At the rVV10 level, a 2D form of MoSeTe (Imm2) (N = 2 layers) shows an ionization potential of 5.0 eV. According to vdW-DF, W2PbK2O8 (R-3m) has a hole mass (harmonic mean over directions) of 1.429 m_e.